Calculated properties

formula, space group, system, theory, electron affinity [eV], measured
yttrium platinum antimonide, "F-43m, #216", "(110) facet, thickness t = 4.6 Å", PBEsol, 3.33, -
In2GaSb2As, "Cm, #8", "(010) facet, thickness t = 4.5 Å", PBE, 3.76, -
PbSnSTe, "R3m, #160", "(11-20) facet, thickness t = 8.8 Å", r2SCAN, 3.57, -
mercury telluride, "F-43m, #216", "(110) facet, thickness t = 11.5 Å", r2SCAN, 4.45, HgTe (F-43m): electron affinity = 5.5 eV
β-Ge3N4, P63/m, "(0001) surface, 7.7 Å film", PBE, 5.04, -
ZrTiO4, I-4m2, "(100) surface, 5.8 Å film", PBEsol, 4.09, -
alpha-quartz GeO2, P3221, "(0001) surface, 5.7 Å film", PBE+D3(BJ), 6.29, -
GaSe, -, "neutral Se vacancy in a sheet, 36-atom cell", PBEsol, 4.63, -